Formula	Symmetry	Method	Shear modulus of elasticity [GPa]	E-modulus [GPa]	Lateral contraction ratio ν	Theoretical density [g/cc]	Bulk modulus −V(∂P/∂V) [GPa]	AU
Sr3Pt4As4	Pmmm	DFT-r2SCAN	35.2	93.3	0.33	9.38	85.2	1.1
Ca2Sn2AsP	P4mm	r2SCAN+rVV10	30.1	75.5	0.25	4.50	51.0	1.1
BaNi2Al3	Cmcm, #63	DFT-r2SCAN	51.8	130	0.26	5.16	88.9	0.75
Ni4Pd5	Immm, #71	DFT-r2SCAN	66.9	178	0.33	10.7	179	1.1
Ti5O2	C2/c, #15	DFT-r2SCAN	88.7	228	0.29	4.98	177	0.43
Pd6Sn2Se	P-62m, #189	DFT-r2SCAN	34.0	94.4	0.39	10.6	135	0.43
Pd6CuBi	P4/mmm	DFT-r2SCAN	33.9	94.9	0.40	12.1	157	2.0
Sc2Ni2Rh4C	I4/mmm	DFT-r2SCAN	86.8	228	0.31	8.84	204	0.27
BiMg2InO6	R3	DFT-r2SCAN	78.6	200	0.27	6.61	146	0.03
Cr2MnFeAl2	P4mm, #99	DFT-r2SCAN	64.0	158	0.23	5.44	97.3	5.3
MgCd3S4	P-43m	r2SCAN+rVV10	17.0	46.7	0.38	4.17	62.3	1.5
Rb3SeF7	P4/mbm	DFT-r2SCAN	12.1	31.7	0.31	3.89	27.7	2.7